| Compound | Space group | System | Functional | Remark | Result |
|---|---|---|---|---|---|
| CsCl-type AuMg | - | - | DFT (PBEsol) | - | density of states within about 0.2 eV of the Fermi level 0.275 states/eV per atom; mean Fermi velocity 13.05 10⁵ m/s; Drude plasma energy (mean over directions) 8.826 eV; resistivity times mean free path, ρλ (mean over directions) 8.746 10⁻¹⁶ Ω m² |
| Be | P6_3/mmc | (10-10) in-plane biaxial strain of +0.75% | DFT (PBE) | - | density of states within about 0.2 eV of the Fermi level 0.060 states/eV per atom; Drude plasma energy (mean over directions) 5.553 eV; resistivity times mean free path, ρλ (mean over directions) 20.04 10⁻¹⁶ Ω m²; energy relative to the unstrained cell 0.856 meV/atom; mean in-plane stress, positive in tension 2.421 GPa |
| LaNi2Si2 | I4/mmm | - | PW91 | - | density of states within about 0.2 eV of the Fermi level 0.763 states/eV per atom |
| CuRu3 | P4/mmm | on the lattice of CuAl3 | DFT (r2SCAN) | - | density of states within about 0.2 eV of the Fermi level 1.406 states/eV per atom; mean Fermi velocity 3.527 10⁵ m/s |
| TaMoW2 | P4/mmm | - | DFT (PBE) | - | density of states within about 0.2 eV of the Fermi level 0.386 states/eV per atom |
| ScAuGe | P63mc | at 5 GPa | DFT (PBE) | doubtful | density of states within about 0.2 eV of the Fermi level 0.179 states/eV per atom |
| NbC | P-6m2 | at the lattice parameters of NbN | MS2 | - | density of states within about 0.2 eV of the Fermi level 0.714 states/eV per atom; mean Fermi velocity 4.117 10⁵ m/s |
| γ-VH2 | Fm-3m | -1.5% biaxial strain in the (001) plane, other dimensions held | DFT (r2SCAN) | - | density of states within about 0.2 eV of the Fermi level 0.440 states/eV per atom; mean Fermi velocity 3.654 10⁵ m/s; Drude plasma energy (mean over directions) 5.275 eV; Drude plasma energy (in the basal plane) 5.210 eV; Drude plasma energy (along c) 5.401 eV; resistivity times mean free path, ρλ (mean over directions) 6.966 10⁻¹⁶ Ω m² |
| AuInBi | P4/nmm | - | DFT-LDA | doubtful | density of states within about 0.2 eV of the Fermi level 0.409 states/eV per atom |
| rocksalt ZrC | Fm-3m | (001) in-plane biaxial strain of +3% | DFT (PBEsol) | - | density of states within about 0.2 eV of the Fermi level 0.152 states/eV per atom; mean Fermi velocity 5.445 10⁵ m/s; Drude plasma energy (mean over directions) 3.228 eV; Drude plasma energy (in the basal plane) 3.259 eV; Drude plasma energy (along c) 3.163 eV; resistivity times mean free path, ρλ (mean over directions) 29.59 10⁻¹⁶ Ω m² |
| LaSi2Ge2 | P-3m1 | at the lattice parameters of LaAl2Ge2 | DFT (PBEsol) | - | density of states within about 0.2 eV of the Fermi level 0.564 states/eV per atom; Drude plasma energy (mean over directions) 5.073 eV; Drude plasma energy (in the basal plane) 5.102 eV; Drude plasma energy (along c) 5.014 eV; resistivity times mean free path, ρλ (mean over directions) 12.17 10⁻¹⁶ Ω m²; resistivity times mean free path, ρλ (in the basal plane) 11.97 10⁻¹⁶ Ω m² |
| B20 PdAl | - | - | LDA (VWN) | - | density of states within about 0.2 eV of the Fermi level 0.240 states/eV per atom |